Computed values

Ru2YAsP (I4mm, No. 107) by r²SCAN -> lowest optical phonon at the zone centre (negative if imaginary) 82.01 cm⁻¹
chalcopyrite-type SnZnP2 by r²SCAN -> median energy of the optical transitions 4.317 eV